Simulation summary

transition state of the gas-phase oxidative addition Ru(PhEt) + H2S → RuH(PhEt)(SH), singlet path; PhEt: ethylbenzene | ωB97X-D3(BJ) (remark: spin-contaminated) | imaginary frequency magnitude 522 1/cm | Hirshfeld partial charge summed over the first reactant's atoms -0.07 e | magnitude of the fragment spin population of reactant 1 0.03
transition state of the gas-phase protolysis InCp + PH3 → In(PH2) + CpH, singlet reaction channel | ωB97X-D3(BJ) | imaginary frequency magnitude 1318 1/cm | Hirshfeld partial charge summed over the first reactant's atoms 0.01 e
the transition state of the gas-phase oxidative addition Cu(acac) + Si2H6 → Cu(SiH3)2(acac), singlet path; acac: acetylacetonate | ωB97X-D3(BJ) | imaginary frequency magnitude 167 1/cm | Hirshfeld partial charge summed over the first reactant's atoms -0.02 e
transition state for the oxidative addition reaction RhCl(PF3) + H2S → RhH(SH)Cl(PF3) in the gas phase, triplet path | ωB97X-D3(BJ) | imaginary frequency magnitude 586 1/cm | Hirshfeld partial charge summed over the first reactant's atoms 0.03 e | fragment spin population of reactant 1 1.65
TS of the protolysis ZrF<sub>4</sub>(g) + CH<sub>3</sub>CH(CH<sub>3</sub>)OH(g) → Zr(CH<sub>3</sub>CH(CH<sub>3</sub>)O)F<sub>3</sub>(g) + HF(g), singlet reaction channel | ωB97X-D3(BJ) | imaginary frequency magnitude 242 1/cm | Hirshfeld partial charge summed over the first reactant's atoms -0.09 e
the transition state of the gas-phase ligand exchange TaH(CH3)2Cl2 + SiH4 → TaH2(CH3)Cl2 + SiH3CH3, singlet path | ωB97X-D3(BJ) | imaginary frequency magnitude 313 1/cm | length of the extra tantalum-silicon bond connecting the two reaction partners 2.64 Å | MBO of the extra Ta–Si bond between the two reactants 0.49 | length of the extra tantalum-hydrogen bond connecting the two reaction partners 2.41 Å | MBO of the extra Ta–H bond between the two reactants 0.14 | Hirshfeld partial charge summed over the first reactant's atoms -0.06 e
transition state for conversion of Sn(CH<sub>3</sub>)<sub>3</sub>(OH) and H<sub>2</sub>O into Sn(CH<sub>3</sub>)<sub>2</sub>(OH)<sub>2</sub> and CH<sub>4</sub> by homogeneous vapor-phase protonolysis, singlet reaction channel | ωB97X-D3(BJ) | imaginary frequency magnitude 1229 1/cm | Hirshfeld partial charge summed over the first reactant's atoms 0.02 e
transition state for conversion of MoClF<sub>5</sub> and HCl into MoCl<sub>2</sub>F<sub>4</sub> and HF by homogeneous vapor-phase protonolysis, singlet reaction channel | ωB97X-D3(BJ) | imaginary frequency magnitude 546 1/cm | Hirshfeld partial charge summed over the first reactant's atoms -0.01 e
gas-phase ligand-exchange TS for MoBr<sub>4</sub> + SiH<sub>2</sub>I<sub>2</sub> → MoBr<sub>3</sub>I + SiH<sub>2</sub>BrI, via the spin-triplet route | ωB97X-D3(BJ) | imaginary frequency magnitude 92 1/cm | Hirshfeld partial charge summed over the first reactant's atoms -0.09 e | fragment spin population of reactant 1 1.97
transition state for conversion of SiI<sub>2</sub>(OCH<sub>3</sub>)<sub>2</sub> and HI into SiI<sub>3</sub>OCH<sub>3</sub> and CH<sub>3</sub>OH by homogeneous vapor-phase protonolysis, singlet reaction channel | ωB97X-D3(BJ) | imaginary frequency magnitude 120 1/cm | Hirshfeld partial charge summed over the first reactant's atoms 0.22 e
TS(IrCl(CO)<sub>3</sub> + SiH<sub>2</sub>Cl<sub>2</sub> → Ir(SiHCl<sub>2</sub>)(CO)<sub>3</sub> + HCl, gas-phase silylation), step 2 of the 2-step path with 2S+1 = 1 | ωB97X-D3(BJ) | imaginary frequency magnitude 594 1/cm | length of the extra iridium-hydrogen bond connecting the two reaction partners 1.83 Å | MBO of the extra Ir–H bond between the two reactants 0.30 | Hirshfeld partial charge summed over the first reactant's atoms 0.04 e
the transition state of the gas-phase protolysis Hf(CH3O)3F + CH3OH → Hf(CH3O)4 + HF, singlet path | ωB97X-D3(BJ) | imaginary frequency magnitude 94 1/cm | Hirshfeld partial charge summed over the first reactant's atoms -0.01 e
gas-phase oxidative-addition TS for Pt(CH<sub>3</sub>)<sub>2</sub>(CO)<sub>2</sub> + Si<sub>2</sub>H<sub>6</sub> → Pt(SiH<sub>3</sub>)<sub>2</sub>(CH<sub>3</sub>)<sub>2</sub>(CO)<sub>2</sub>, singlet reaction channel | ωB97X-D3(BJ) | imaginary frequency magnitude 215 1/cm | Hirshfeld partial charge summed over the first reactant's atoms 0.14 e
the transition state of the gas-phase ligand exchange MoBr4 + SiH(CH3)3 → MoHBr3 + SiBr(CH3)3, triplet path | ωB97X-D3(BJ) | imaginary frequency magnitude 130 1/cm | length of the extra molybdenum-silicon bond connecting the two reaction partners 2.97 Å | MBO of the extra Mo–Si bond between the two reactants 0.29 | Hirshfeld partial charge summed over the first reactant's atoms -0.14 e | fragment spin population of reactant 1 1.97
gas-phase ligand-exchange TS for WOF<sub>4</sub> + SiCl<sub>4</sub> → WOClF<sub>3</sub> + SiCl<sub>3</sub>F, singlet reaction channel | ωB97X-D3(BJ) | imaginary frequency magnitude 121 1/cm | Hirshfeld partial charge summed over the first reactant's atoms -0.09 e
gas-phase ligand-exchange TS for MoOCl<sub>3</sub> + Zn(C<sub>2</sub>H<sub>5</sub>)<sub>2</sub> → MoO(C<sub>2</sub>H<sub>5</sub>)Cl<sub>2</sub> + Zn(C<sub>2</sub>H<sub>5</sub>)Cl, doublet pathway | ωB97X-D3(BJ) | imaginary frequency magnitude 73 1/cm | Hirshfeld partial charge summed over the first reactant's atoms 0.07 e | fragment spin population of reactant 1 1.00